| Compound | Case | Theory | Remark | C_Q(¹⁷O) [MHz] |
|---|---|---|---|---|
| amorphous InGaZnO₄ | O atom (bonded to 3 In and 1 Zn; 2.42 Å from the defect) at an O vacancy (charge +2; the missing O was bonded to 2 In, 1 Ga and 1 Zn; nearest metals In at 2.3 Å, Zn at 2.4 Å, In at 2.5 Å, Ga at 2.8 Å and Zn at 3.3 Å) | LAK on r²SCAN geometries | such values missed their lab check; a learned potential made the glass | 2.27 |